First-principles data

crystal & space group & system & theory & remark & magnetization M [μ_B/atom] \\
\hline
monoclinic Co$_5$Mn$_2$ & C2/m & - & DFT (PBEsol) & - & 1.10 \\
MgNbCo2 & - & (110) film, about 11 Å thick, with Ga for the outermost Mg & DFT (LDA) & - & 0.00 \\
(100) tetragonal AlMn$_2$Si surface & I4/mmm & 3.7 Å slab & AM05 & - & 1.50 \\
(11$\bar{2}$0) trigonal Co$_3$FeNi$_2$ surface & P3m1 & 6.1 Å slab & DFT (r2SCAN) & - & 1.68 \\
(101) tetragonal FeMo$_4$Nb$_5$ surface & P4/mmm & 9.3 Å slab & DFT (r2SCAN) & - & 0.10 \\
(11$\bar{2}$0) hexagonal Co$_2$GeMn$_2$Si surface & P$\bar{6}$m2 & 4.0 Å slab & DFT (r2SCAN) & - & 1.57 \\
(100) copper(II) molybdate-III surface & - & 13.9 Å slab & DFT (PBEsol) & not the ground state & 0.05 \\
monoclinic Co$_5$Ta$_5$TiW & Cm & - & DFT (PBEsol) & not the ground state & 0.53 \\